1. PbMgYTaO6 (F-43m, no. 216): r2SCAN mean atomic volume 12.4 Å³/atom
2. o-MAX TiMo2AlC2: LDA mean atomic volume 11.7 Å³/atom